Simulation summary

[PBE0-D3(BJ)//ωB97X-D3(BJ)] gaseous SF4, name: sulfur tetrafluoride: adiabatic ionization energy = 11.55 eV
[ωB97M-V//ωB97X-D3(BJ)] gaseous CHFI2, name: fluorodiiodomethane (remark: not checked against measurements): IP_ad (cation rearranges during geometry optimization) = 9.30 eV, vertical electron affinity EA_v = 0.30 eV, EA (adiabatic) = 1.21 eV, anion vertical electron detachment energy (VEDE) = 2.60 eV
[r²SCAN-D4//ωB97X-D3(BJ)] gaseous c-C4HF7, name: heptafluorocyclobutane (remark: not checked against measurements): IP_ad (cation rearranges during geometry optimization) = 10.54 eV, electron affinity (adiabatic, anion much stretched) = 0.63 eV, anion VDE (highly stretched anion) = 3.11 eV
[ωB97M-V//ωB97X-D3(BJ)] gaseous AlF2(NCMe), name: (acetonitrile)difluoroaluminium (remark: not checked against measurements): adiabatic ionization energy = 5.67 eV
[CCSD(T)//ωB97X-D3(BJ)] gaseous BCl3(AsH3), name: (arsine)trichloroboron (remark: not checked against measurements; DFT may falsely share the charge between the ion's pieces): adiabatic IP (cation fragments into a weakly bound complex) = 9.21 eV
[ωB97M-V//ωB97X-D3(BJ)] gaseous (CH3)3CCO (remark: not checked against measurements): adiabatic ionization energy = 6.41 eV
[ωB97M-V//ωB97X-D3(BJ)] gaseous VH2, name: vanadium dihydride (remark: not checked against measurements): IP_ad (cation rearranges during geometry optimization) = 6.82 eV, vertical electron affinity EA_v = 0.58 eV, EA (adiabatic) = 0.70 eV, anion vertical electron detachment energy (VEDE) = 1.00 eV
[CCSD(T)//ωB97X-D3(BJ)] gaseous ZrO2, name: zirconium dioxide: adiabatic ionization energy = 9.10 eV
[r²SCAN-D4//ωB97X-D3(BJ)] gaseous B(CF3)3, name: tris(trifluoromethyl)borane (remark: not checked against measurements; the ion is at best metastable): IP_ad (cation rearranges during geometry optimization) = 9.83 eV
[B2GP-PLYP-D3(BJ)//ωB97X-D3(BJ)] gaseous SnCl3(NEtMe), name: trichloro(ethylmethylamido)tin (remark: not checked against measurements; the ion is at best metastable): adiabatic ionization energy = 8.21 eV
[ωB97M-V//ωB97X-D3(BJ)] gaseous C7H7 (SMILES C1=CC2C=C[C]1C2) (remark: not checked against measurements): adiabatic ionization energy = 7.17 eV
[ωB97M-V//ωB97X-D3(BJ)] gaseous CFClI, name: chlorofluoroiodomethyl radical: adiabatic ionization energy = 7.84 eV